Computed values

Task: estimate the LDA on r2SCAN+rVV10 geometries result for a t-HfO2 (100) slab in vacuum (P42/nmc, 8 cation layers) (ε∥ = +1.5% (biaxial), both faces clean, (hkl) in the 3.6 × 3.6 × 5.2 Å setting) (remark: not checked against measurements).
Answer: energy of the bulk counterpart under the same strain above the strain-free bulk P21/c phase 147.9 meV per cation

Task: estimate the PBEsol on r2SCAN+rVV10 geometries result for a substrate-free Hf0.5Zr0.5O2 film with a thickness of 8 cation layers, cut parallel to the (101) plane of the polar Pca21 crystal (polar axis c, Hf and Zr in alternate planes, at -3% biaxial strain, bare, faces named by its polarization as cut) (remark: not checked against measurements).
Answer: energy of the bulk counterpart under the same strain above the strain-free bulk P21/c phase 124.4 meV per cation

Q: What does HSE06 on r2SCAN+rVV10 geometries give for a free-standing (011) film of 8 cation layers cut from polar orthorhombic (Pca21) ZrO2 (polar axis c, at -3% biaxial strain, bare, faces named by its polarization as cut) (remark: not checked against measurements)?
A: The energy of the bulk counterpart under the same strain above the strain-free bulk P21/c phase is 129.7 meV per cation.